First-principles data

compound & system & functional & remark & ¹⁷O NMR quadrupolar coupling parameter C_Q [MHz] \\
\hline
amorphous InGaZnO$_4$ quenched at 3 K/ps & O atom (bonded to 1 In, 2 Ga and 1 Zn at 1.88 to 2.45 Å), quenched, defect-free, sample ID 1 & r2SCAN with semicore states & such values missed their lab check; a learned potential made the glass & -5.10 \\